Calculated properties

With B1WC, we obtain for monoclinic BaYAuTe3 [P21/m, #11] (on the lattice of BaScAuTe3) a calculated minimum direct energy gap of 1.036 eV.
Calculations on monoclinic CaCd4Se4Te [Cm, #8] with r2SCAN+D3(BJ) (remark: doubtful: it includes the strain energy of another functional's geometry) yield a formation energy per atom of -0.92 eV/atom.
With PBEsol, we obtain for rhombohedral In3Ga2Al2P7 [R3m, #160] (remark: doubtful) a one-third of the trace of the high-frequency dielectric tensor of 10.22, an average κL at 300 K of 27.80 W/(m·K), a κL (⊥ c, 300 K) of 33.20 W/(m·K), a c-axis lattice thermal conductivity at 300 K of 16.99 W/(m·K), a Tr(κL)/3 at 300 K with zero isotopic mass variance of 28.23 W/(m·K) and a polarization-averaged long-wavelength refractive index of 3.197.
With PBEsol+DMFT, we obtain for tetragonal Zr4PdAu [P4/mmm, #123] a largest local d moment surviving at long times in the paramagnet of 0.026 μ_B, a largest unscreened (instantaneous) d-shell local moment of 0.786 μ_B and an effective mass enhancement of 1.006.